DFT results

ordered CaLaAg₄Si₃.₅Ge₀.₅ (Imma, no. 74), widely separated impurity pair; r2SCAN+SOC; density of electronic states g(E) within roughly 0.4 eV on either side of the Fermi level 0.268 states/eV per atom
Sc₄AsS₃ (I4/mmm, no. 139), neutral V_Sc (next to 1 As and 5 S), 32-site supercell; HSEsol; density of electronic states g(E) within roughly 0.4 eV on either side of the Fermi level 0.335 states/eV per atom